Formula; Method; Remark; Result
cubic cadmium selenide (110) on top of hexagonal molybdenum ditelluride (0001); r2SCAN+rVV10 with HSE06 band edges; -; "valence band offset of CdSe with respect to MoTe₂ -0.786 eV; conduction band offset of CdSe with respect to MoTe₂ -0.604 eV"
R-3c GaF3(01-12) on Pca21 ZrO2(100); r2SCAN+rVV10 with HSE06 band edges; -; "valence band offset of GaF₃ with respect to ZrO₂ -1.99 eV; conduction band offset of GaF₃ with respect to ZrO₂ 0.276 eV"
SrZn₂P₂(0001) on top of cadmium metaarsenate (10-10); r2SCAN+rVV10 with HSE06 band edges; -; "valence band offset of SrZn₂P₂ with respect to CdAs₂O₆ 4.08 eV; conduction band offset of SrZn₂P₂ with respect to CdAs₂O₆ 1.31 eV"
yttrium oxyorthogermanate (10-1) on top of calcium orthogermanate (101); r2SCAN+rVV10 with HSE06 band edges; -; "valence band offset of Y₂GeO₅ with respect to Ca₂GeO₄ 0.442 eV; conduction band offset of Y₂GeO₅ with respect to Ca₂GeO₄ 0.851 eV"
titanium dioxide (110) (P4₂/mnm) on top of tetragonal zirconia(100); r2SCAN+rVV10 with HSE06 band edges; -; "valence band offset of TiO₂ with respect to ZrO₂ 0.637 eV; conduction band offset of TiO₂ with respect to ZrO₂ -1.68 eV"
lanthanum oxyorthosilicate (100) on top of tantalum oxynitride (100); r2SCAN+rVV10 with HSE06 band edges; -; "valence band offset of La₂SiO₅ with respect to TaON 0.0247 eV; conduction band offset of La₂SiO₅ with respect to TaON 3.19 eV"
Rb₂PtS₂(011) on top of beryllium selenide (110), fit 2; r2SCAN+rVV10 with HSE06 band edges; -; "valence band offset of Rb₂PtS₂ with respect to BeSe 2.36 eV; conduction band offset of Rb₂PtS₂ with respect to BeSe 1.43 eV"
PZT 50/50 (110) [perovskite (100)] on top of NaHoS₂(10-14); r2SCAN+rVV10 with HSE06 band edges; 4f levels left out; valence band offset of Pb₂ZrTiO₆ with respect to NaHoS₂ -1.14 eV
sodium arsenide (10-10) on top of rhombohedral germanium telluride (11-20), fit 2; r2SCAN+rVV10 with HSE06 band edges; -; "valence band offset of Na₃As with respect to GeTe 0.189 eV; conduction band offset of Na₃As with respect to GeTe 0.200 eV"
magnesium dititanate (001) on top of strontium titanate (100); r2SCAN+rVV10 with HSE06 band edges; -; "valence band offset of MgTi₂O₅ with respect to SrTiO₃ -0.437 eV; conduction band offset of MgTi₂O₅ with respect to SrTiO₃ 0.678 eV"
hexagonal cadmium sulfide (10-10) on top of aluminum arsenide (111)A; r2SCAN+rVV10 with HSE06 band edges; -; "valence band offset of CdS with respect to AlAs -1.15 eV; conduction band offset of CdS with respect to AlAs -0.935 eV"
Fm-3m Rb2O(111) on P42/mnm TiO2(101); r2SCAN+rVV10 with HSE06 band edges; -; "valence band offset of Rb₂O with respect to TiO₂ 2.23 eV; conduction band offset of Rb₂O with respect to TiO₂ 1.60 eV"